Computed values

[r2SCAN and HSE06] GaFeLa3S7 (P6_3, hexagonal): strongest infrared line = 188 cm-1, strongest infrared line's intensity = 1427 km/mol, total infrared intensity = 5840 km/mol, highest polar longitudinal frequency = 392 cm-1
[r2SCAN+U and HSE06] alpha-calcium chromite: strongest infrared line = 471 cm-1, strongest infrared line's intensity = 1578 km/mol, total infrared intensity = 4806 km/mol, highest polar longitudinal frequency = 717 cm-1
[r2SCAN+rVV10 and r2SCAN] Sn2Bi2Se5 (P-3m1, trigonal): strongest infrared line = 49 cm-1, strongest infrared line's intensity = 4521 km/mol, total infrared intensity = 5979 km/mol, highest polar longitudinal frequency = 174 cm-1
[r2SCAN+rVV10 and r2SCAN] Ag(C8H6ON4S)(PF6) (Cm): strongest infrared line = 795 cm-1, strongest infrared line's intensity = 733 km/mol, total infrared intensity = 4107 km/mol, highest polar longitudinal frequency = 3244 cm-1
[r2SCAN+U and HSE06] CoNa2GeO4 (Pc, monoclinic): strongest infrared line = 701 cm-1, strongest infrared line's intensity = 556 km/mol, total infrared intensity = 3505 km/mol, highest polar longitudinal frequency = 796 cm-1
[r2SCAN] Pb2(CO3)Cl2 (P4/mbm): strongest infrared line = 1507 cm-1, strongest infrared line's intensity = 2467 km/mol, total infrared intensity = 5676 km/mol, highest polar longitudinal frequency = 1571 cm-1
[r2SCAN] magnesium carbonate (MgCO3) (P321, trigonal): strongest infrared line = 1427 cm-1, strongest infrared line's intensity = 1840 km/mol, total infrared intensity = 3611 km/mol, highest polar longitudinal frequency = 1603 cm-1
[r2SCAN] BaY2Si2O7F2 (P-1): strongest infrared line = 874 cm-1, strongest infrared line's intensity = 1073 km/mol, total infrared intensity = 9062 km/mol, highest polar longitudinal frequency = 1080 cm-1
[r2SCAN+rVV10 and r2SCAN] Mg2Sr2Sb3 (C2/m, monoclinic): strongest infrared line = 219 cm-1, strongest infrared line's intensity = 323 km/mol, total infrared intensity = 1648 km/mol, highest polar longitudinal frequency = 270 cm-1
[r2SCAN and PBEsol+U] Cr2FeSe4 (C2/m, monoclinic): strongest infrared line = 251 cm-1, strongest infrared line's intensity = 461 km/mol, total infrared intensity = 1313 km/mol, highest polar longitudinal frequency = 287 cm-1
[r2SCAN and HSE06] copper(II) chromate (CuCrO4) (C2/c, monoclinic): strongest infrared line = 880 cm-1, strongest infrared line's intensity = 1699 km/mol, total infrared intensity = 4689 km/mol, highest polar longitudinal frequency = 1013 cm-1
[r2SCAN] BaY2O4 (Pnma): strongest infrared line = 260 cm-1, strongest infrared line's intensity = 2009 km/mol, total infrared intensity = 5912 km/mol, highest polar longitudinal frequency = 583 cm-1
[r2SCAN] barium indium tantalate (Ba2InTaO6) (Fm-3m, cubic): strongest infrared line = 574 cm-1, strongest infrared line's intensity = 3752 km/mol, total infrared intensity = 10451 km/mol, highest polar longitudinal frequency = 707 cm-1
[r2SCAN+U and HSE06] ZrVO4 (I41/a): strongest infrared line = 610 cm-1, strongest infrared line's intensity = 3348 km/mol, total infrared intensity = 8781 km/mol, highest polar longitudinal frequency = 856 cm-1
[r2SCAN] Cr2MgBaO8 (P-3m1, trigonal): strongest infrared line = 939 cm-1, strongest infrared line's intensity = 4035 km/mol, total infrared intensity = 7186 km/mol, highest polar longitudinal frequency = 1030 cm-1
[r2SCAN+rVV10 and r2SCAN] BeHg3Te4 (P-43m, cubic): strongest infrared line = 398 cm-1, strongest infrared line's intensity = 792 km/mol, total infrared intensity = 1577 km/mol, highest polar longitudinal frequency = 404 cm-1